{"formula": "Sn₂S₃Te", "sg": "#5", "case": "pressurized to 0.5 GPa", "xc": "r2SCAN", "a-axis lattice constant [Å]": 11.70, "unit cell dimension b [Å]": 5.858, "c lattice constant [Å]": 6.104, "density ρ [g/cm3]": 4.122, "mean nearest-neighbour distance [Å]": 2.470, "min. S–1NN distance [Å]": 2.417}
{"formula": "NbTiAlC", "sg": "#164", "xc": "PET-OMAD-S (machine-learned potential)", "volume per atom [Å³ per atom]": 14.0}
{"formula": "SnGeO₂", "sg": "#129", "case": "+3% equibiaxial strain in (001), other strain components zero", "xc": "LDA", "elastic strain energy [meV per atom]": 18.64, "mean in-plane stress σ∥ (positive = tensile) [GPa]": 6.199}
{"formula": "CsCl-type LaHg", "case": "+1.5% equibiaxial strain in (001)", "xc": "r2SCAN", "density ρ [g/cm3]": 9.422, "mean nearest-neighbour distance [Å]": 3.388, "min. La–1NN distance [Å]": 3.388, "maximum first-shell bond length around lanthanum [Å]": 3.388, "strain component in the direction normal to (001) [%]": -2.189}
{"formula": "LaPb₂NbO₆", "sg": "#25", "xc": "r2SCAN", "remark": "doubtful", "mh* (harmonic average over directions) [m0]": 0.918}
{"formula": "Li₂Sr₂PAs", "sg": "#25", "xc": "PBE", "remark": "doubtful", "me* [m0]": 0.86}
{"formula": "CdHgSe₂", "sg": "#156", "xc": "PBEsol", "density ρ [g/cm3]": 6.843, "mean nearest-neighbour distance [Å]": 2.645, "a-axis lattice constant [Å]": 4.324, "c lattice constant [Å]": 14.12, "mean bond length between the Se site and its 4 nearest neighbours [Å]": 2.648}
{"formula": "Ga₆N₃P₂As", "sg": "#156", "case": "-2.4% equibiaxial strain in (0001)", "xc": "revTPSS", "calculated E_gap [eV]": 0.00}
{"formula": "ZnMnSeTe", "sg": "#166", "case": "ferromagnetic (0001) planes stacked antiferromagnetically", "xc": "LDA", "density ρ [g/cm3]": 7.082, "mean nearest-neighbour distance [Å]": 2.604}
{"formula": "In₂SeS", "sg": "#187", "xc": "LDA", "remark": "doubtful: it includes the strain energy of another functional's geometry", "formation energy per atom [eV/atom]": -0.53}
{"formula": "Pt₂CuAl", "sg": "#123", "case": "under uniaxial strain of +3% in the [110] direction, other dimensions fixed", "xc": "LDA", "N(E) within ~0.2 eV of EF [states/eV per atom]": 0.183, "Fermi velocity averaged over the Fermi surface [10⁵ m/s]": 6.091, "elastic strain energy [meV per atom]": 11.58}
{"formula": "TlGaTeSe", "sg": "#38", "xc": "r2SCAN", "mh* (harmonic average over directions) [m0]": 0.487}
{"formula": "LaHfNO₂", "sg": "#51", "case": "in the LaTiNO₂ lattice", "xc": "mBJ", "mh* (harmonic average over directions) [m0]": 0.713}
{"formula": "W₂MoTaN₄", "sg": "#156", "case": "under uniaxial strain of -3.6% in the [1-100] direction, other dimensions fixed", "xc": "PBEsol", "remark": "doubtful", "elastic strain energy [meV per atom]": 29.59}
{"formula": "ZnGeN2", "sg": "R-3m", "xc": "PET-OMat-S (machine-learned potential)", "polycrystalline shear modulus in the Voigt-Reuss-Hill approximation [GPa]": 68.58, "Young's modulus E in the Hill approximation [GPa]": 183.9, "C11 [GPa]": 406.5, "C12 [GPa]": 113.1, "C13 [GPa]": 77.44, "C33 [GPa]": 390.7}
{"formula": "Cd₆Zn₂S₃Se₅", "sg": "#160", "xc": "PET-OMAD-S (machine-learned potential)", "remark": "without LO-TO splitting", "top zone-centre optical mode [1/cm]": 258}